First-principles data

We ran r2SCAN+rVV10 on Ag2Te2Se (space group R-3m, no. 166) and found that its magnetic moment is 0.00 μB/atom.
We ran r2SCANh on Y3FeO6 (space group Cmc21, no. 36) and found that its magnetic moment is 0.50 μB/atom.
When Pt19Ag6Au5B4 (space group Cm) is calculated with r²SCAN, the magnetic moment is 0.00 μB/atom.
When Hf2TiWC4 (space group P2/m, no. 10) is calculated with r²SCAN, the magnetic moment is 0.00 μB/atom.
When Rh7AsP3 (space group R3m) is calculated with r²SCAN, the magnetic moment is 0.00 μB/atom.
When CsSrBr3 (space group Pnma, no. 62) is calculated with r²SCAN, the magnetic moment is 0.00 μB/atom.
When KLiAgSbSe4 (space group I-4, no. 82) is calculated with r2SCAN+rVV10, the magnetic moment is 0.00 μB/atom.
When Bi3AsO6 (space group C2/c) is calculated with r²SCAN, the magnetic moment is 0.00 μB/atom.
We ran r2SCAN+rVV10 on AlTaMoO6 (space group P21/c, no. 14) and found that its magnetic moment is 0.00 μB/atom.
We ran PBEsol on Ba3In2Sn2Br2 (space group P63/mmc, no. 194) and found that its magnetic moment is 0.00 μB/atom.
We ran r2SCAN+rVV10 on MgZn2BeTe4 (space group Pmn21, no. 31) and found that its magnetic moment is 0.00 μB/atom.
When Mg2Nb3N5 (space group C2/m, no. 12) is calculated with r²SCAN, the magnetic moment is 0.00 μB/atom.
When Cs3RbTlAl3S8 (space group Cc) is calculated with r²SCAN, the magnetic moment is 0.00 μB/atom.
We ran r2SCAN+U on TiVSbO6 (space group P42nm, no. 102) and found that its magnetic moment is 0.00 μB/atom.
When Zr2TiGe6 (space group Cmcm, no. 63) is calculated with r²SCAN, the magnetic moment is 0.00 μB/atom.
When Co3Ge2 (space group R-3m) is calculated with r²SCAN, the magnetic moment is 0.00 μB/atom.
We ran r²SCAN on In4Ga2SbAs5 (space group Pmm2, no. 25) and found that its magnetic moment is 0.00 μB/atom.
We ran r²SCAN on Ba3Y2Si3O12 (space group Ia-3d, no. 230) and found that its magnetic moment is 0.00 μB/atom.
We ran r²SCAN on Ir5Sn7 (space group I4mm, no. 107) and found that its magnetic moment is 0.00 μB/atom.
We ran HSE06 on LiCuZnGeS4 (space group Pc, no. 7) and found that its magnetic moment is 0.00 μB/atom.
When CdRh2Se4 (space group Fd-3m) is calculated with r2SCAN+rVV10, the magnetic moment is 0.00 μB/atom.
When Ba4Sb2Te (space group Pnma, no. 62) is calculated with r2SCAN+rVV10, the magnetic moment is 0.00 μB/atom.
When AuGa15As15I (space group Pm) is calculated with r2SCANh, the magnetic moment is 0.00 μB/atom.
When HgIn6Te4 (space group P-1, no. 2) is calculated with r2SCAN+rVV10, the magnetic moment is 0.00 μB/atom.